Within PBE+D3(BJ), a neutral Se vacancy (site 1 of 2) in Pt3S2Se4 (space group C2/m) (27-atom cell) (remark: doubtful) is found to have a N(E) within ~0.4 eV of E_F of 0.267 states/eV per atom.

MoWN2 (space group #25) was studied in PBE, where its N(E) within ~0.4 eV of E_F equals 0.541 states/eV per atom.

Within PBE, a free-standing 2D crystal of SnTiS2Te2 is found to have a N(E) within ~0.4 eV of E_F of 0.365 states/eV per atom.

Within PBE, substitutional Ta on the Ti site in C54-TiSi2 (1-in-12 doping, with -3% equibiaxial strain parallel to (010)) is found to have a N(E) within ~0.4 eV of E_F of 0.327 states/eV per atom.

Within PBE, substitutional P on the B site (site 4 of 4) in CrMoB4 (space group #166) (with 12.5% phosphorus) is found to have a N(E) within ~0.4 eV of E_F of 0.476 states/eV per atom.

Within PBE+D3(BJ), substitutional As on the S site (next to 1 Cu and 3 Ga) in GaCuS2 (space group #31) (1 out of 16) (remark: doubtful) is found to have a N(E) within ~0.4 eV of E_F of 0.125 states/eV per atom.

A neutral vacant Y site in CsCl-type AuY (supercell of 32 atoms) was studied in PBEsol, where its N(E) within ~0.4 eV of E_F equals 0.661 states/eV per atom.

W substituting for Ta (site 1 of 3) in Ta3MoS6 (space group R3) (8.33% W) was studied in PBE, where its N(E) within ~0.4 eV of E_F equals 0.516 states/eV per atom.

Within r2SCAN, a neutral Ge-on-Se antisite in GeSb2Se2Te2 (space group #166) (supercell of 28 atoms) (remark: doubtful: the cells may differ in a second way, such as a distortion that only some of them made, so their differences needn't come from the stated change) is found to have a N(E) within ~0.4 eV of E_F of 0.375 states/eV per atom.

Within optB88-vdW, Al2TaTi (space group #12) is found to have a N(E) within ~0.4 eV of E_F of 0.588 states/eV per atom.

Within PBE, a free-standing 2D crystal of CrVO2Br2 (remark: doubtful) is found to have a N(E) within ~0.4 eV of E_F of 0.481 states/eV per atom, a spin polarisation near the Fermi level of 99.97 % and a mixing energy relative to isostructural VOBr and CrOBr sheets of 6.057 meV/atom.

Within PBEsol, Ge3C (space group #115) is found to have a N(E) within ~0.4 eV of E_F of 0.109 states/eV per atom.

Substitutional Ga on the Co site in Al4AgCo (space group #166) (1 out of 4) was studied in LDA, where its N(E) within ~0.4 eV of E_F equals 0.440 states/eV per atom.

Within PBE, SnSiGe2 (space group #8) is found to have a N(E) within ~0.4 eV of E_F of 0.086 states/eV per atom and a SnSi3–SnGe3 mixing energy (R3m endmembers as reference) of 9.399 meV/atom.

Within PBEsol, substitutional Ge on the P site in Al2BaP2 (space group #194) (with 6.25% germanium) is found to have a N(E) within ~0.4 eV of E_F of 0.158 states/eV per atom.

Substitutional B on the C site in TiTa2CN2 (space group #6) (with 16.7% boron) was studied in PBEsol, where its N(E) within ~0.4 eV of E_F equals 0.406 states/eV per atom.